Calculated properties

Compound & System & Method & Remark & ⟨ECoN⟩ of Be & Average length of the bonds formed by beryllium [Å] & Mean Bader charge q$_{B}$ of beryllium [e] & Bond-vector change averaged over bonds far from the dopants [Å] \\
\hline
substrate-free film of 7 cation planes cut parallel to (100) from a halite-type MgO crystal (Fm-3m) & 1 Be_Mg in a bare 3×3 cell of 79 Å², dopants in the first subsurface cation layer & r²SCAN+rVV10 & not checked against measurements & 3.0 & 1.673 & 1.74 & 0.00 \\